Computed values

Calculations on an isolated 1.24 nm thick (111) slab of titanium disilicide (TiSi2) [Fddd] (a < b < c setting, 20 atomic layers, Si-terminated on both faces with the cut 0.28 Å above the next Si layer, ordered H adlayer of 4.4 atoms/nm² on the top face) with RPBE on rescaled r²SCAN geometries (remark: not checked against measurements; for the clean film: partly reconstructed from the ideal cut) yield a surface binding energy per adsorbed H atom with respect to ½ H2 (negative if favourable, not ZPE-corrected) of -0.16 eV.